Computed values

With MACE-MPA-0 (machine-learned potential), we obtain for EuMg$_5$ (C2/m) (remark: doubtful: it relaxed to a cell whose proportions differ from the given one's by over 8%) a heat of formation of 0.00 eV per atom.